{"compound": "beta-gallium(II) sulfide", "space_group": "P6₃/mmc", "system": "with +1% equibiaxial strain applied parallel to (0001)", "experimental value": "unstrained GaS (P63/mmc): band gap 2.5 eV", "method": "HSE06@PBE", "calculated widest gap near the Fermi level [eV]": 2.153, "calculated gap between filled and empty levels [eV]": 2.153}
{"compound": "Ta₂NbC₃", "space_group": "P3̄m1", "system": "point defect Va_{C}⁰ (next to 6 Ta), 24-atom supercell, referenced to the pure elements", "method": "r2SCAN+SOC", "remark": "doubtful: it includes the strain energy of another functional's geometry", "formation energy [eV]": 0.83}
{"compound": "BiSb₃Se₂Te₄(010) slab", "space_group": "Cm", "system": "slab thickness = 4.2 Å", "method": "DFT (PBE)", "calculated band gap [eV]": 1.48}
{"compound": "GaAl₂In₂Sb₅", "space_group": "Cm", "method": "r2SCAN meta-GGA", "density [g/cm³]": 5.069, "mean distance to the nearest neighbour [Å]": 2.701, "lattice constant a [Å]": 23.21, "lattice constant b [Å]": 4.468, "lattice constant c [Å]": 6.319, "β of the conventional cell [°]": 105.8}